DFT results

According to RPBE, fluorine at the coincidence-lattice interface of iridium (111) with the tantalum-terminated (0001) face of WC-type TaN (interfacial solute density of one atom per 1.02 nm², 16:13 surface cells in coincidence at 13.9°, TaN side strained by 2.7% and 2.7%) (remark: the same calculation in r2SCAN missed its lab check; an idealized interface, with no sites tried inside the TaN; the conductor would break within itself first) has a Rice-Wang change in work of separation per solute atom, solute on the TaN fracture surface (negative if embrittling) of -2.91 eV.